Computed values

* ordered W₀.₅Mo₀.₅N (space group P6₃/mmc), Mo_W[0], 32 atoms/cell: DFT-LDA electronic density of states near the Fermi level (within about 0.4 eV) 0.408 states/eV per atom
* C1 Nb4 P3 (space group P3m1), V_C[0] (site 2 of 2), 48-atom simulation cell, with respect to the elemental phases: DFT-LDA energy of formation 2.16 eV